Calculated properties

[r²SCAN+rVV10] H2O2 adsorbed on bare bixbyite-structured Y2O3(111), coverage 0.52 × 10¹⁴ cm⁻², molecular state (remark: at best metastable, as a reacted form is lower in r2SCAN+rVV10): shortest bond from adsorbate O to surface Y = 2.42 Å, minimum H···O distance of the O–H···O hydrogen bonds donated by the adsorbate = 1.64 Å, largest adsorption-induced change in O-H bond length = 0.048 Å, maximum change in O–O bond length upon adsorption = 0.006 Å